DFT results

When the dissociation of adsorbed Ir(CH2CCH2) into adsorbed Ir and CH2CCH2 on the Si-terminated (011) surface of IrSi (lattice parameters b < a < c) is calculated with rev-vdW-DF2 (remark: this method missed its lab check; DFT didn't follow the whole path), the activation barrier from the adsorbed reactant is 1.09 eV.
We ran r2SCAN+rVV10//rev-vdW-DF2 on the reaction Mo((CH3)3CN)2(N(CH3)2)* → Mo((CH3)3CN)(N(CH3)2)* + (CH3)3CN* on Mo(111) (remark: the same calculation in rev-vdW-DF2 missed its lab check) and found that its activation barrier from the adsorbed reactant is 0.35 eV.